At the r²SCAN level, cubic AgTeF6 [Fm-3m, cubic] shows a first-step weight loss due to F2 release of 5.4 %.
At the r²SCAN level, monoclinic Li2RhF7 [C2/c, monoclinic] shows a first-step weight loss due to F2 release of 7.6 %.